First-principles data

Within B3LYP-D4/C-PCM, intermediate no. 3 in the aqueous HF reaction that cleaves the Si-N bond of SiF₃-NHSiH₃, a silicon-nitride cluster model (1 further explicit water, etchant at 1 mol/L, associative path; at this point: adduct) is found to have a Si-N distance (bond to the leaving group) of 1.951 Å, a Si-O distance (new bond) of 1.953 Å and an angle between the new bond and the bond to the leaving group of 85 degrees.
TS4 of Si-N bond breaking in Si(NH₂)(OH)₂-N(SiH₃)₂ (SiN_x cluster model) by H2O with NH₃ assistance in water (3 further explicit waters, etchant at 1 mol/L, associative path; at this point: Si-N breaks and H transfer) was studied in B3LYP-D4/C-PCM, where its Si-N distance (bond to the leaving group) equals 2.058 Å and its magnitude of the imaginary frequency equals 645 cm-1.
the third transition structure on the aqueous F⁻ pathway for Si-N bond breaking in SiF₃-NHSi(CH₃)₃ as a cluster model of SiCN (3 further explicit waters, etchant at 1 mol/L, associative path; at this point: 2 H transfers) was studied in B3LYP-D4/C-PCM, where its Si-N distance (bond to the leaving group) equals 1.852 Å and its magnitude of the imaginary frequency equals 1072 cm-1.
the second intermediate in the aqueous cleavage of the Si-N bond of Si(OSiH3)2(NH2)-NHSiH3 (a cluster model of silicon oxynitride) by H2F3⁻ (3 further explicit waters, etchant at 1 mol/L, associative path; at this point: adduct) was studied in B3LYP-D4/C-PCM, where its Si-N distance (bond to the leaving group) equals 1.827 Å, its Si-F distance (new bond) equals 1.723 Å and its angle between the new bond and the bond to the leaving group equals 89 degrees.
the third transition state in the aqueous cleavage of the Si-N bond of Si(OSiH3)(NH2)2-NHSiH3 (a cluster model of silicon oxynitride) by HO2⁻ (keeping its O-O bond) (3 further explicit waters, etchant at 1 mol/L, associative path; at this point: Si-N breaks) was studied in B3LYP-D4/C-PCM, where its Si-N distance (bond to the leaving group) equals 2.501 Å and its magnitude of the imaginary frequency equals 111 cm-1.
Within B3LYP-D4/C-PCM, the second transition state in the aqueous cleavage of the Si-N bond of Si(NHSiH3)2(OH)-NHSiH3 (a cluster model of silicon nitride) by H2O2 (keeping its O-O bond) (3 further explicit waters, etchant at 1 mol/L, associative path; at this point: Si-N breaks) is found to have a Si-N distance (bond to the leaving group) of 2.499 Å and a magnitude of the imaginary frequency of 108 cm-1.
Within B3LYP-D4/C-PCM, the fifth intermediate in the aqueous cleavage of the Si-N bond of Si(CH3)(NH2)2-NHSiH3 (a cluster model of SiCN) by two HF (3 further explicit waters, etchant at 1 mol/L, its parts already together, associative path; at this point: adduct) is found to have a Si-N distance (bond to the leaving group) of 2.088 Å.
Within B3LYP-D4/C-PCM, INT3 of H₂PO₄⁻ attack on the Si-N bond of the Si₃N₄ cluster model Si(NH₂)F₂-NHSiH₃ in aqueous solution (3 further explicit waters, etchant at 1 mol/L, associative path; at this point: adduct) is found to have a Si-N distance (bond to the leaving group) of 1.939 Å.
Within B3LYP-D4/C-PCM, the second transition state in the aqueous cleavage of the Si-N bond of Si(CH2SiH3)(OH)2-NHSiH3 (a cluster model of SiCN) by HF with H3PO4 (3 further explicit waters, etchant at 1 mol/L, its parts already together, associative path; at this point: Si-N breaks) is found to have a Si-N distance (bond to the leaving group) of 2.869 Å and a magnitude of the imaginary frequency of 59 cm-1.
the fourth transition state in the aqueous cleavage of the Si-N bond of Si(NHSiH3)(NH2)2-NH2 (a cluster model of silicon nitride) by two HF (3 further explicit waters, etchant at 1 mol/L, its parts already together, associative path; at this point: H transfer) was studied in B3LYP-D4/C-PCM, where its Si-N distance (bond to the leaving group) equals 2.012 Å and its magnitude of the imaginary frequency equals 936 cm-1.
the fourth intermediate in the aqueous cleavage of the Si-N bond of SiF2-NH in the ring SiF2NH(SiH2NH) (a cluster model of silicon nitride) by water (helped by H3PO4) (3 further explicit waters, etchant at 1 mol/L, associative path; at this point: adduct) was studied in B3LYP-D4/C-PCM, where its Si-N distance (bond to the leaving group) equals 1.805 Å.
the transition state of the gas-phase ligand exchange Cu(iPr-amd) + SiCl4 → CuCl + SiCl3N(C(CH3)(NCH(CH3)2))(CH(CH3)2) (singlet path; iPr-amd: N,N'-diisopropylacetamidinate) was studied in ωB97X-D3(BJ), where its Si-N distance (forming bond) equals 2.76 Å and its Si-N Mayer bond order (forming bond) equals 0.17.
intermediate 1 for Si-N cleavage of Si(NH₂)₂(OH)-NHSiH₃ (Si3N4 cluster model) by HF in aqueous solution (4 further explicit waters, etchant at 1 mol/L, associative path; at this point: adduct) was studied in B3LYP-D4/C-PCM, where its Si-N distance (bond to the leaving group) equals 1.734 Å, its Si-F distance (new bond) equals 1.717 Å and its angle between the new bond and the bond to the leaving group equals 91 degrees.
the second transition state in the aqueous cleavage of the Si-N bond of Si(NH2)2(OH)-NHSiH3 (a cluster model of silicon nitride) by OH⁻ (2 further explicit waters, etchant at 1 mol/L, associative path; at this point: Si-N breaks and 2 H transfers) was studied in B3LYP-D4/C-PCM, where its Si-N distance (bond to the leaving group) equals 2.038 Å and its magnitude of the imaginary frequency equals 1055 cm-1.
Within B3LYP-D4/C-PCM, the second transition state (TS2) for breaking the Si-N bond of the Si3N4 model cluster Si(NH₂)₃-NH₂ with HF in water (no further explicit waters, etchant at 1 mol/L, associative path; at this point: Si-N breaks) is found to have a Si-N distance (bond to the leaving group) of 2.758 Å and a magnitude of the imaginary frequency of 128 cm-1.
Within B3LYP-D4/C-PCM, the third transition state in the aqueous cleavage of the Si-N bond of Si(SiH3)2(NH2)-NHSiH3 (a cluster model of silicon-rich nitride) by water (helped by H3PO4) (3 further explicit waters, etchant at 1 mol/L, associative path; at this point: Si-O forms) is found to have a Si-N distance (bond to the leaving group) of 2.009 Å, a magnitude of the imaginary frequency of 75 cm-1, a Si-O distance (forming bond) of 2.490 Å and an angle between the forming bond and the bond to the leaving group of 85 degrees.